Within SCAN+rVV10, RhNi₃Nb₄ in #47 (remark: doubtful: it includes the strain energy of another functional's geometry) is found to have a ΔEf of -0.24 eV atom⁻¹.